{"compound": "CsSmCdTe3", "space_group": "Cmcm, #63", "method": "r2SCAN+rVV10 shifted to the HSE06 gap", "refractive index at long wavelengths": 2.54, "electronic permittivity": 6.47, "refractive index at 589 nm": 2.85, "birefringence at long wavelengths": 0.156, "birefringence at 589 nm": 0.295, "onset of direct absorption at 1 per μm [eV]": 2.31}
{"compound": "Ru3B", "space_group": "Cmcm, #63", "method": "DFT (r2SCAN)", "volume [Å³ per atom]": 11.6}
{"compound": "Ba3Pd2Cu2", "space_group": "C2/m, #12", "method": "DFT (r2SCAN)", "elastic constant (C46) [GPa]": -1.0}
{"compound": "RbAsO2", "space_group": "Pbcm", "method": "DFT (r2SCAN)", "electrons per atom (filled shells, O 2p)": 5.0, "band centre from the valence band top (filled shells, O 2p) [eV]": -2.40}